At the rev-vdW-DF2 level, an isolated B atom adsorbed on the basal plane of single-layer 1T-HfS2 (remark: the same calculation in r2SCAN+rVV10 missed its lab check on barriers) shows a lowest-barrier direction's hop activation energy of 0.604 eV.

According to r2SCAN+rVV10, an isolated Mo adatom on Al(111) whose top layer contains Sn at a fraction of 1/4 (remark: not checked against measurements; a lower route may have been missed; the adatom is metastable, as it's lower once it enters or rearranges the surface; the adatom is partly embedded, or the surface buckles under it; the added element's arrangement is assumed) has a lowest-barrier direction's hop activation energy of 1.300 eV and an adatom–surface atom exchange barrier, E_ex of 0.496 eV.

At the RPBE level, Au adatom on Au(111), 3% biaxial tension (remark: not checked against measurements) shows a lowest-barrier direction's hop activation energy of 0.147 eV.

At the RPBE level, an isolated W adatom on Cu(111) whose top layer contains Ir at a fraction of 1/4 (remark: not checked against measurements; the adatom is metastable, as it's lower once it enters or rearranges the surface; it may sink or react before it hops; the added element's arrangement is assumed) shows a lowest-barrier direction's hop activation energy of 0.570 eV and an adatom–surface atom exchange barrier, E_ex of 0.658 eV.

At the r2SCAN+rVV10 level, a single Mo adatom on Ag(111) under 1.5% of biaxial tension (remark: not checked against measurements) shows a lowest-barrier direction's hop activation energy of 0.037 eV.

At the PBEsol level, a single Ir atom adsorbed on clean InP(110) (remark: the same calculation in r2SCAN+rVV10 missed its lab check on barriers; the adatom is metastable, as it's lower once it enters or rearranges the surface; it may sink or react before it hops; it lies within the top layers, so is no ordinary adatom; probably depends on the cell's size) shows a lowest-barrier direction's hop activation energy of 0.605 eV.

According to r2SCAN+rVV10, an individual Mg atom on the (10-10) surface of Ru (remark: this method missed its lab check on barriers; the slab's magnetism may be an artefact) has a lowest-barrier direction's hop activation energy of 0.144 eV and an E_d (hopping, second easiest direction) of 0.818 eV.

At the RPBE level, a single Cu adatom on Pt(111) with a quarter monolayer of N (remark: not checked against measurements; the added element's arrangement is assumed) shows a lowest-barrier direction's hop activation energy of 0.188 eV.

At the rev-vdW-DF2 level, a single Sn atom adsorbed on clean AlN(10-10) (remark: the same calculation in r2SCAN+rVV10 missed its lab check on barriers; assumes that the spin changes freely along the path) shows a lowest-barrier direction's hop activation energy of 0.245 eV and an E_d (hopping, second easiest direction) of 1.422 eV.

At the PBEsol level, an individual W atom on the (110) surface of Nb (remark: the same calculation in r2SCAN+rVV10 missed its lab check on barriers) shows a lowest-barrier direction's hop activation energy of 0.565 eV.

According to RPBE, a single Ni adatom on Mo(110) under 1.5% of biaxial compression (remark: not checked against measurements) has a lowest-barrier direction's hop activation energy of 0.382 eV.

At the r2SCAN+rVV10 level, an individual Si atom on the (110) surface of V (remark: this method missed its lab check on barriers; the slab's magnetism may be an artefact) shows a lowest-barrier direction's hop activation energy of 0.370 eV.

At the r2SCAN+rVV10 level, a single W atom adsorbed on clean NiAl(110) (remark: this method missed its lab check on barriers) shows a lowest-barrier direction's hop activation energy of 1.018 eV.

According to PBEsol, a single Ge adatom on Mg(0001) (remark: the same calculation in r2SCAN+rVV10 missed its lab check on barriers) has a lowest-barrier direction's hop activation energy of 0.109 eV and an adatom–surface atom exchange barrier, E_ex of 0.364 eV.

According to PBEsol, a single Ru adatom on two layers of pseudomorphic Co on Rh(111) (remark: not checked against measurements; a lower route may have been missed; it's partly embedded in the top layer; functionals disagree on its spin; the added element's arrangement is assumed) has a lowest-barrier direction's hop activation energy of 0.564 eV.

According to rev-vdW-DF2, a single Y adatom on bare Ti-terminated TiN(111) (remark: the same calculation in r2SCAN+rVV10 missed its lab check on barriers; the program warned about an electronic state) has a lowest-barrier direction's hop activation energy of 0.060 eV.